According to optB88-vdW//rev-vdW-DF2, the reaction CH2CHCHCH2* + O* → CH2CHCHCH* + OH* on the Ru(10-11) surface (remark: not checked against measurements) has an energy change of the surface reaction, each species adsorbed on its own of 0.27 eV.
According to RPBE//rev-vdW-DF2, the reaction N2H4* + F* → NH2NH* + HF* on the Mo(321) surface (remark: not checked against measurements) has an energy change of the surface reaction, each species adsorbed on its own of 1.06 eV.